Calculated properties

formula; space group; system; functional; remark; surface energy [J/m2]
CaAg2GeS4(100) slab; I222; 13.5 Å thick; hybrid DFT (HSE06); -; 0.3
Sr6RhGa2(10-10) slab; P-62m; 7.6 Å thick; hybrid DFT (HSE06); doubtful: it includes the strain energy of another functional's geometry; 0.5
FePtCu(100) slab; Imm2; 4.0 Å thick; DFT-PBEsol; -; 2.3
HfZr2(10-10) slab; P6/mmm; 12.9 Å thick; r2SCAN+D3(BJ)-ATM; -; 2.3
Au2Ag(100) slab; Cmcm; 4.1 Å thick; DFT-PBEsol; -; 1.2
Ag2Zn2Sn(100) slab; P4/mbm; 3.9 Å thick; vdW-DF3-opt1; doubtful: it includes the strain energy of another functional's geometry; 0.9
Na4GaI5(100) slab; C2/m; 19.7 Å thick; hybrid DFT (HSE06); -; 0.3
Ti2Pd3(010) slab; Cmcm; 4.7 Å thick; DFT (r2SCAN); -; 1.6